formula & symmetry & theory & mean interatomic distance between silicon and its 6 nearest neighbouring atoms [Å] \\
\hline
ordered HfSi$_{0.5}$Ge$_{0.5}$O$_{4}$ & P-1 & PBE & 1.848 \\